Computed values

A neutral missing N atom in Al2VTi3N2 in P3m1, no. 156 was studied in DFT (r2SCAN), where its change of the net moment by a vacancy equals 0.43 μB.
Within r2SCAN+rVV10, a neutral missing Cd atom in Cd2Hg2MgTe5 in I-4m2, no. 119 is found to have a change of the net moment by a vacancy of 0.00 μB.
Within r2SCAN+rVV10, a neutral missing Si atom in alpha-SrSiO3 in C2/c, no. 15 is found to have a change of the net moment by a vacancy of 2 μB.
A neutral missing Ca atom in SnCa6O8 in Fm-3m, no. 225 was studied in DFT (r2SCAN), where its change of the net moment by a vacancy equals 2 μB.
Within r2SCAN+U, a neutral O vacancy in Ba2CoWO6 in Fm-3m is found to have a change of the net moment by a vacancy of 0.00 μB.
Within DFT (r2SCAN), a neutral missing O atom in NiCu6Dy2Ba4O15 in Cmmm, no. 65 (remark: 4f moments left out) is found to have a change of the net moment by a vacancy of 0.11 μB.
A neutral missing Tl atom in Tl3Ho5 in I4/mcm, no. 140 was studied in DFT (r2SCAN) (remark: 4f moments left out), where its change of the net moment by a vacancy equals 0.00 μB.
A neutral missing O atom in TaBi3O7 in P-1, no. 2 was studied in DFT (r2SCAN), where its change of the net moment by a vacancy equals 0.00 μB.
A neutral missing Y atom in AlPtY in Pnma, no. 62 was studied in DFT (r2SCAN), where its change of the net moment by a vacancy equals 0.00 μB.
A neutral missing Rh atom in Pt3Rh in I4/mmm, no. 139 was studied in DFT (r2SCAN), where its change of the net moment by a vacancy equals -4.3 μB.
A neutral missing Pt atom in Bi2Pt3S2 in I213, no. 199 was studied in DFT (r2SCAN), where its change of the net moment by a vacancy equals 0.00 μB.
A neutral missing N atom in orthorhombic MgGeN2 in Pna21, no. 33 was studied in r2SCANh, where its change of the net moment by a vacancy equals 1 μB.
Within DFT (r2SCAN), a neutral O vacancy in Sr3Sc2O6 in I4/mmm is found to have a change of the net moment by a vacancy of 0.00 μB.
Within r2SCAN+rVV10, a neutral missing Se atom in Ba2GeSe4 in P21/m, no. 11 is found to have a change of the net moment by a vacancy of 0.00 μB.
A neutral missing S atom in Sc6SeS5 in C2/m, no. 12 was studied in DFT (r2SCAN), where its change of the net moment by a vacancy equals 0.00 μB.
Within DFT (r2SCAN), a neutral missing N atom in W3Ta2N6 in P63/mcm, no. 193 is found to have a change of the net moment by a vacancy of 0.65 μB.
A neutral missing Co atom in Pt2CoFe in P4/mmm, no. 123 was studied in DFT (r2SCAN), where its change of the net moment by a vacancy equals -1.97 μB.
Within DFT (r2SCAN), a neutral missing K atom in Au3K7O2 in I4/mmm, no. 139 (remark: unsure) is found to have a change of the net moment by a vacancy of 0.00 μB.
A neutral Ge vacancy in Ge2SeS in P21/m was studied in r2SCAN+rVV10, where its change of the net moment by a vacancy equals 0.00 μB.
A neutral Sn vacancy in TiRh2Sn2 in Pmmn was studied in DFT (r2SCAN), where its change of the net moment by a vacancy equals -0.37 μB.
Within DFT (r2SCAN), a neutral missing N atom in Zr4C3N in R-3m, no. 166 is found to have a change of the net moment by a vacancy of 0.00 μB.
A neutral missing O atom in VTiO3 in R-3, no. 148 was studied in DFT (r2SCAN), where its change of the net moment by a vacancy equals 0.00 μB.
A neutral In vacancy in InVO4 in Cmcm was studied in r2SCAN+rVV10, where its change of the net moment by a vacancy equals 1 μB.
Within DFT (r2SCAN), a neutral missing Te atom in Ge2TeSe in R-3m, no. 166 is found to have a change of the net moment by a vacancy of 0.00 μB.